DFT results

HSE06 run on TiVNb2O8 in Immm, orthorhombic (remark: doubtful: the cell and its end members may not have kept one structure) finished: VNbO4–TiNbO4 mixing energy (Cmm2 endmembers as reference) = -27.29 meV atom⁻¹